Simulation summary

Calculations on CsCl-type YPd with PET-MAD-S 1.6 (machine-learned potential) yield a V/N of 21.5 Å³/atom.
Calculations on the Ta-Ir-Ni compound Ta2IrNi8 (C2/m) with PBEsol yield a V/N of 11.9 Å³/atom.
Calculations on corundum-type vanadium trioxide (biaxial ε∥ = -0.5%, (11-20) plane) with HSE06 yield a highest spin moment of any atom of 1.897 Bohr magnetons. In the lab, unstrained V2O3 (R-3c) shows an ordered moment of 1.2 μB (for V).
With PBEsol, we obtain for the Fe-Co-Li compound FeCo5Li2 (I4/mmm) (ε_[100] = -0.8%, uniaxial) a total magnetic moment per atom of 1.25 μ_B/atom.
Calculations on VMnCo4Ga2 (R3m) (R3m order with 25% unlike pairs) with PBEsol yield a N(E) within ~0.4 eV of EF of 0.731 states/eV per atom, a spin polarisation of the electronic states near the Fermi level of 33.88 %, a highest spin moment of any atom of 2.932 Bohr magnetons and a relative energy vs. the R-3m ordering with 100% heteroatomic pairs of 59.01 meV/atom.
With r2SCAN+D3(BJ), we obtain for C12H12O4 (C2/m) a shortest H nearest-neighbour distance of 1.084 Å and a d_max from H to its first coordination shell of 1.088 Å.
Calculations on the Mn-Pd-In compound MnPd4In5 (P4/mmm) with PBEsol+DMFT yield a maximum long-time d-shell magnetic moment in the paramagnetic phase of 3.166 Bohr magnetons and a largest instantaneous d-shell moment m_inst of 3.364 Bohr magnetons.
With PBEsol, we obtain for the Co-Ru-Al compound Co3RuAl4 (Im-3m) a V/N of 11.8 Å³/atom.